crystal  method  formation energy from the elements [eV per atom]
antiperovskite Ni3InC  WC  -0.1